SiCl3CH2CHCH2 adsorbed on Ni/Si-terminated NiSi(010) (axes b < a < c) | rev-vdW-DF2 | d(C_ads–Si_surf), shortest: 1.92 Å | d(Cl_ads–Ni_surf), shortest: 2.62 Å | C–C bond distance in the adsorbate: 1.54 Å | d(C–Si) in the adsorbate: 1.85 Å | max. Si-Cl bond length (adsorbate): 2.08 Å
cyclo[CCCHCHCHCH] adsorbed on Si-terminated tetragonal WSi2(112) precovered with 14.5 Si per nm², in-plane cell area 1.24 nm² | rev-vdW-DF2 (remark: the surface itself rearranges; an adsorbed state may be short-lived; the search may have missed a lower arrangement of the layer) | d(C_ads–Si_surf), shortest: 1.90 Å | maximum C–C bond distance in the adsorbate: 1.43 Å